Computed values

H solute at the Σ13 (510)/[001] symmetrical tilt grain boundary of bcc W, one solute atom per 0.77 nm² / DFT-r2SCAN (remark: not checked against measurements) / surface segregation energy from an interstitial site in bulk W, solute at its most stable site on either fracture surface (negative if bound) -1.87 eV
La/V co-substituted Pca2₁ HfO2 (La on 3.12% of cation sites, V on 3.12% of cation sites), stress-free, one quasi-random Hf30LaVO64 cell, uniform polarization reversal with the polar and spacer layers swapping roles / DFT (LDA) (remark: not checked against measurements) / relative energy of the reversed state (initial state = 0, dopants not redistributed) -1.8 meV per formula unit / ½ΔP on switching, c-axis component 53.3 μC/cm²
diamond (carbon), nearest-neighbor O_{C}–S_{C} pair, charge +1, spin 1/2, about Cs symmetry / DFT-HSE06 / total spin population on the C atoms 0.89 electrons / total spin population on the O atoms 0.09 electrons / total spin population on the S atoms 0.02 electrons
O dangling bond (backed by one Si) with added H near the interface of amorphous SiO2 on monolayer MoS2, 0.5 Å into the amorphous SiO2 from interface 1 / r2SCAN+rVV10 (remark: one site in one model; includes a wider rearrangement of the stack; the defect moves or rebonds away from this site; a lower structure may be missing; the same calculation in HSE06 missed its lab check) / binding energy (positive if bound) relative to interstitial H 5.1 Å into the amorphous SiO2 (Fermi level at the VBM of monolayer MoS2) 2.01 eV
gas-phase dissociative electron attachment e⁻ + Y(NMe2)3 → Y(NMe2)2⁻ + NMe2 / ωB97M-V//ωB97X-D3(BJ) (remark: not checked against measurements) / 0 K thermochemical threshold energy 2.81 eV
BP in F-43m, interstitial Cu at the coherent twin boundary on (111), a rotation twin, charge +1 / PBEsol on rescaled r2SCAN geometries (VASP) (remark: not checked against measurements; uncertain by about 0.005 eV from the potential step across the fault) / minimum segregation energy over sites in the planar fault, for the side of the polar fault on which the defect has the lower energy, negative if bound to the fault 0.043 eV / dopant segregation energy at the most favorable site near the fault, taken from the side of the polar fault with the lower dopant energy, negative values meaning segregation is favored -0.001 eV
tetragonal rutile tin dioxide, Ca_{Sn} center, net spin 3 μB at charge +1 and 2 μB at charge 0 / DD-r2SCAN (remark: the spin is unsure; from an extrapolated curve; such barriers missed their lab check, and real ones can be far lower) / classical electron-capture energy barrier from the crossing of the configuration-coordinate curves, initial charge +1 0.54 eV / ΔE_b for e⁻ capture (Marcus), initial charge state +1 0.65 eV / classical thermal barrier for hole capture from the 1D configuration-coordinate model, starting charge state 0 0.01 eV / Marcus hole-capture barrier, q = 0 0.02 eV
*Ni(CH2CHCH2)2 decomposition to *Ni(CH2CHCH2) + *CH2CHCH2 over the Si-terminated (111) facet of NiSi2 already covered by 5.2 I adatoms per nm², 1.15 nm² cell / harmonic transition-state theory on r2SCAN+rVV10//rev-vdW-DF2 (remark: the same calculation in rev-vdW-DF2 missed its lab check on clean surfaces' barriers; may be too fast, as any rise to the separated fragments isn't counted) / log10 of the rate constant of the forward reaction in s⁻¹ at 200 °C 10.7 / log10 of the rate constant of the forward reaction in s⁻¹ at 300 °C 11.1 / log10 of the rate constant of the forward reaction in s⁻¹ at 400 °C 11.5 / common logarithm of the reaction probability per surface collision from the gas phase at 300 °C, layer blocking not included 0.0